Calculated properties

- amorphous oxide of In and Zn in the atomic ratio 1:5, Zn atom (bonded to 4 O at 1.92 to 2.09 Å), defect-free quenched configuration #3: HSE06 on r2SCAN geometries (remark: such values missed their lab check; a learned potential made the glass) C_Q (e²qQ/h) of ⁶⁷Zn -21.8 MHz
- amorphous Ga-Zn oxide (Ga:Zn = 1:2), Zn atom (bonded to 4 O; to 3 O without the defect; 3.29 Å from the defect) at an O vacancy (charge +2; the missing O was bonded to 3 Zn; nearest metals Zn at 2.1 Å, Zn at 2.7 Å, Zn at 2.7 Å, Ga at 3.2 Å and Zn at 3.3 Å): LAK on r2SCAN geometries (remark: such values missed their lab check; a learned potential made the glass; includes a lasting rearrangement of the glass) C_Q (e²qQ/h) of ⁶⁷Zn 30.3 MHz